* SiOCH model surface of methylated a-SiO₂ (2.8 Si-CH₃/nm², 1.4 OH/nm²), H2 adsorbed on a full inhibitor layer of methanesulfonic acid (bound by MeSO3H + OH* → CH3SO3* + H2O; 0.7 per nm²), slab cell with a surface area of 1.45 nm²: ωB97M-V//r2SCAN+rVV10 (remark: r2SCAN+rVV10 missed its lab check on layers' densities and losses; one patch of a glass that a learned potential made; the slab may have a lower form) molecular adsorption energy (negative if bound) -0.09 eV
* amorphous Al₂O₃ surface with an OH density of 7.2 nm⁻², diethyl disulfide adsorbed, slab cell with a surface area of 1.11 nm²: ωB97M-V//r2SCAN+rVV10 (remark: not checked against measurements; one patch of a glass that a learned potential made; the slab has a lower form) molecular adsorption energy (negative if bound) -1.15 eV
* amorphous HfO₂ surface with an OH density of 6.7 nm⁻², pivalic acid adsorbed, slab cell with a surface area of 1.19 nm²: HSE06-D3(BJ)//r2SCAN+rVV10 (remark: not checked against measurements; one patch of a glass that a learned potential made) molecular adsorption energy (negative if bound) -1.62 eV
* pristine TiN(100), MoOF4 adsorbed on a full inhibitor layer of butanethiol (bound by BuSH → C4H9S* + ½ H2; 5.6 per nm²), less one molecule per cell,, slab cell with a surface area of 1.78 nm²: rev-vdW-DF2//r2SCAN+rVV10 (remark: not checked against measurements; it binds more strongly between the inhibitors; the adsorbed precursor is ionized, so this holds only at about one per cell; the reference layer relaxed to a lower form) molecular adsorption energy (negative if bound) -0.65 eV
* clean W(110) surface, tetrakis(dimethylamido)hafnium adsorbed on a full inhibitor layer of hexanethiol (bound by HexSH → C6H13S* + ½ H2; 6.1 per nm²), slab cell with a surface area of 1.48 nm²: rev-vdW-DF2//r2SCAN+rVV10 (remark: not checked against measurements) molecular adsorption energy (negative if bound) -0.33 eV
* clean Ru(0001) surface, (dimethylamino)dimethyl(octyl)silane adsorbed, slab cell with a surface area of 1.57 nm²: r2SCAN+rVV10 (remark: crowded by its periodic images) molecular adsorption energy (negative if bound) -2.42 eV
* amorphous Si₃N₄, surface groups: 4.3 NH₂/nm² + 4.3 NH/nm², (benzene)(1,3-cyclohexadiene)ruthenium adsorbed, slab cell with a surface area of 1.16 nm²: HSE06-D3(BJ)//r2SCAN+rVV10 (remark: not checked against measurements; one patch of a glass that a learned potential made; the slab has a lower form) molecular adsorption energy (negative if bound) -1.03 eV
* wz-CoO(0001) with 5.7 bridging OH nm⁻², as a model of the native oxide on cobalt, H2 adsorbed on a full inhibitor layer of acetylacetone (enol) (bound by Hacac + OH* → C5H7O2* + H2O; 2.8 per nm²), slab cell with a surface area of 1.40 nm²: optB88-vdW//r2SCAN+rVV10 (remark: r2SCAN+rVV10 missed its lab check on layers' densities and losses; this method nearly closes the oxide's gap) molecular adsorption energy (negative if bound) -0.14 eV
* clean Cu(111) surface, 1,2,4-triazole adsorbed, slab cell with a surface area of 0.88 nm²: rev-vdW-DF2//r2SCAN+rVV10 (remark: this method missed its lab check on desorption) molecular adsorption energy (negative if bound) -0.75 eV
* amorphous TiO₂ surface with an OH density of 4.1 nm⁻², tetrakis(dimethylamido)titanium adsorbed on a full inhibitor layer of bis(dimethylamino)dimethylsilane (bound by SiMe2(NMe2)2 + H* → SiC4H12N* + C2H7N; 2.0 per nm²), less one molecule per cell,, slab cell with a surface area of 1.46 nm²: rev-vdW-DF2//r2SCAN+rVV10 (remark: not checked against measurements; one patch of a glass that a learned potential made) molecular adsorption energy (negative if bound) -1.23 eV
* Si0.5Ge0.5(100), with OH on each dimer's Si and H on its Ge, on alternate sides of the row, butanethiol adsorbed, 1.22 nm² cell: optB88-vdW//r2SCAN+rVV10 (remark: not checked against measurements; one random arrangement of the alloy) molecular adsorption energy (negative if bound) -0.77 eV
* amorphous Ta₂O₅ surface with an OH density of 4.7 nm⁻², HfCl4 adsorbed on a full inhibitor layer of acetic acid (bound by AcOH + OH* → C2H3O2* + H2O; 3.9 per nm²), less one molecule per cell,, slab cell with a surface area of 1.27 nm²: ωB97M-V//r2SCAN+rVV10 (remark: not checked against measurements; one patch of a glass that a learned potential made; the slab has a lower form) molecular adsorption energy (negative if bound) -2.24 eV
* bare C54-TiSi2(001), MoO2Cl2 adsorbed on a full inhibitor layer of 3-hexyne (bound by hexyne → C6H9* + H*; 2.6 per nm²), less one molecule per cell,, 1.57 nm² cell: optB88-vdW//r2SCAN+rVV10 (remark: not checked against measurements; its electronic state is in doubt; the slab has a lower form) molecular adsorption energy (negative if bound) -4.50 eV
* clean (010) surface of orthorhombic NiSi (Pnma, b < a and b < c), HfCl4 adsorbed on a full inhibitor layer of aniline (bound by aniline → C6H6N* + H*; 2.7 per nm²), slab cell with a surface area of 1.13 nm²: r2SCAN+rVV10 (remark: not checked against measurements; the slab has a lower form) molecular adsorption energy (negative if bound) -1.23 eV
* bare Pt(111), (1-ethyl-1,4-cyclohexadiene)(ethylbenzene)ruthenium adsorbed, 1.07 nm² cell: r2SCAN+rVV10 (remark: crowded by its periodic images; its electronic state is in doubt; the adsorbed molecule has a nearly broken bond) molecular adsorption energy (negative if bound) -3.61 eV